Calculations on the point defect Si_Hf in polar orthorhombic HfO2 in No. 29 (charge +1, spin 1/2, about C1 symmetry, nucleus: Hf with 7 O at 2.00 to 2.72 Å, 2.72 Å from the atom with the most spin) with HSE06 (remark: the electron may be partly the host's own) yield a Voronoi spin population of the atom of -0.002 electrons and a d-projected spin magnetization within the atom's PAW sphere of -0.002 electrons.
With scalar-relativistic Hartree-Fock, we obtain for the W + Hg system (two neutral atoms in free space) (head-on approach along the lowest potential curve found, at the stated c.m. energy) (remark: not checked against measurements) a minimum internuclear distance at a collision energy of 300 eV of 1.021 Å, a minimum internuclear distance at a collision energy of 1000 eV of 0.779 Å and a minimum internuclear distance at a collision energy of 3000 eV of 0.588 Å.
Calculations on the reaction HfCp2Cl2 → HfC10H8Cl* + H* + H* + Cl* (in which further bonds part too; HfCp2Cl2 = dichlorobis(cyclopentadienyl)hafnium) on bare W(110) (1.13 nm² cell, gas at 10 Pa) with transition-state theory on optB88-vdW//r²SCAN+rVV10 (remark: r2SCAN+rVV10 missed its lab check on sticking probabilities; other bonds change too; the adsorbed molecule has a nearly broken bond; the saddle covers only part of the step; the saddle may be that of another motion; with estimated vibrations) yield an Arrhenius activation energy at 250 °C, relative to the adsorbed state of 0.10 eV and a lg(k/s⁻¹) for the reaction starting from the adsorbed state, 250 °C of 12.2.
Calculations on a Zn atom (neighbours O at 1.85, 2.02 and 2.07 Å; H at 1.67 Å; nearest metal Ga at 2.75 Å; 1.67 Å from the defect) at interstitial H (charge 0; as H on metal; nearest metals Zn at 1.7 Å, Zn at 1.8 Å, Zn at 3.1 Å, Zn at 3.3 Å and Ga at 3.3 Å) in amorphous Ga-Zn oxide (Ga:Zn = 1:5) with HSE06 on r²SCAN geometries (remark: a learned potential made the glass; the structure isn't a minimum in HSE06; the isotropic part lacks core polarization; this form is never the stable one in HSE06) yield an isotropic value of the ⁶⁷Zn hyperfine A tensor of 3.4 MHz, a smallest-magnitude ⁶⁷Zn A-tensor principal component of -1.4 MHz, a ⁶⁷Zn hyperfine principal value (intermediate in magnitude) of -8.2 MHz and a ⁶⁷Zn hyperfine coupling A_zz (largest-magnitude principal value) of 19.9 MHz.
With r2SCAN, we obtain for the point defect Sn_Si in low quartz (SiO2) (M_tot = 0 μ_B at q = 0, M_tot = 1 μ_B at q = -1) (remark: the same atoms are lower as another defect; one vibration describes it poorly; such barriers missed their lab check, and real ones can be far lower) a height of the crossing point above the initial-state minimum in the configuration coordinate diagram, electron capture at q = 0 of 0.00 eV, an electron capture barrier from Marcus theory (initial charge state 0) of 0.02 eV and a Marcus barrier for hole capture in charge state -1 of 1.79 eV.
Calculations on O vacancy in the vicinity of the a-Al2O3/a-HfO2 interface (site in the amorphous HfO2 film, 0.5 Å off interface 2, bonds to 1 aluminum and 3 hafnium) with TASK (remark: one site in one model; the same calculation in HSE06 missed its lab check) yield a defect effective U parameter centered on charge state 0 of 0.62 eV.
With transition-state theory on ωB97M-V//PBE0-D3(BJ), we obtain for the gas-phase reaction Bi(NiPr2)3 → Bi(NHiPr)(NiPr2)2 + propene (remark: not checked against measurements) a log10 of the high-pressure-limit rate constant in s⁻¹ at 200 °C of -13.1, a log10 of the high-pressure-limit rate constant in s⁻¹ at 300 °C of -8.4 and a log10 of the high-pressure-limit rate constant in s⁻¹ at 400 °C of -5.1.
With HSE06, we obtain for Bi on Ge's site next to a vacancy of Ge in diamond-cubic Ge in Fd-3m (net spin 2 μB at charge -1 and 1 μB at charge -2) (remark: the spin is unsure; depends on the cell's size; such values missed their lab check) a Franck–Condon energy E_FC in final charge state -1, from the ground-state geometry of initial charge state -2 of 0.05 eV, a HR factor, q = -1, starting at the q = -2 geometry of 3.8, an effective vibrational energy ħΩ of the charge -1 state along the -1/-2 configuration coordinate of 12 meV, a Franck–Condon energy E_FC in final charge state -2, from the ground-state geometry of initial charge state -1 of 0.06 eV, a HR factor, q = -2, starting at the q = -1 geometry of 4.4 and an effective vibrational energy ħΩ of the charge -2 state along the -1/-2 configuration coordinate of 13 meV.
Calculations on an O atom (bonded to 3 Ga and 1 Zn; 3.33 Å from the defect) at an O vacancy (charge 0; the missing O was bonded to 1 In and 3 Zn; nearest metals In at 1.4 Å, Zn at 1.7 Å, Zn at 2.1 Å, Zn at 2.4 Å and Ga at 3.7 Å) in non-crystalline InGaZnO4 formed by cooling at 270 kelvin per picosecond with r2SCAN (remark: not checked against measurements; a learned potential made the glass; with the core hole its sign may differ) yield an initial-state chemical shift of the O 1s binding energy from its mean in the defect-free film of 1.23 eV and a change in the atom's initial-state O 1s binding energy on introducing the defect of 0.33 eV.
Calculations on polar orthorhombic (Pca21) Hf0.5Zr0.5O2 with Ga on 6.25% of the cation sites and F on 3.12% of the anion sites (stress-free, one quasi-random Hf15Zr15Ga2O62F2 cell) with r²SCAN+rVV10 yield a V per cation of 33.44 Å³ and a ⟨δ_polar⟩ of the anions from fluorite sites of 0.257 Å.
With B2GP-PLYP-D3(BJ)//ωB97X-D3(BJ), we obtain for the gas-phase dissociative ionization e⁻ + AlCpMe2 → AlMe2 + Cp⁺ + 2 e⁻ (remark: not checked against measurements) a minimum energy thermochemically required for the reaction at 0 K of 11.56 eV.
Calculations on the reaction C6H5S* + H2 → PhSH + H* at a full inhibitor layer of benzenethiol (bound by PhSH + OH* → C6H5S* + H2O; 2.7 per nm²) on a-Al2O3 (7.2 OH/nm²) (at a gas pressure of 10 Pa, in a 1.11 nm² simulation cell) with transition-state theory on r²SCAN+rVV10 (remark: this method missed its lab check on layers' densities and losses; a higher saddle may lie on the way; includes a surface proton's move; one patch of a glass that a learned potential made; other bonds change too; the loss may only thin the layer; the reference surface relaxed to a lower form; the slab has a lower form) yield a log10 of the site-normalised net rate (s⁻¹) at 150 °C, parallel reactions not considered of -13.3, a log10 of the site-normalised net rate (s⁻¹) at 250 °C, parallel reactions not considered of -9.9, a log10 of the site-normalised net rate (s⁻¹) at 350 °C, parallel reactions not considered of -7.9 and a log10 of the site-normalised net rate (s⁻¹) at 450 °C, parallel reactions not considered of -6.5.